According to r²SCAN+U+rVV10, RbTl2MnCl5 (space group I4/mcm) has a formation enthalpy of -1.57 eV atom⁻¹.
At the DFT (r2SCAN) level, InPd<sub>5</sub>Si (space group No. 123) shows a formation enthalpy of -0.61 eV atom⁻¹.
According to DFT (r2SCAN), PaLaBa<sub>2</sub>O<sub>6</sub> (space group No. 14) has a formation enthalpy of -3.57 eV atom⁻¹.
According to DFT (r2SCAN), Ni<sub>2</sub>La<sub>2</sub>GeSi (space group No. 99) has a formation enthalpy of -0.72 eV atom⁻¹.
At the r²SCAN+U level, V<sub>2</sub>Mn<sub>3</sub>Co<sub>3</sub>O<sub>16</sub> (space group No. 1) shows a formation enthalpy of -1.64 eV atom⁻¹.
At the r²SCAN+rVV10 level, Y<sub>3</sub>Na<sub>4</sub>SbTe<sub>8</sub> (space group No. 166) shows a formation enthalpy of -1.31 eV atom⁻¹.
According to r²SCAN+rVV10, FrKPo2 (space group P-6m2) has a formation enthalpy of -0.82 eV atom⁻¹.
According to DFT (r2SCAN), MgAu3Ga (space group Pmmn) has a formation enthalpy of -0.32 eV atom⁻¹.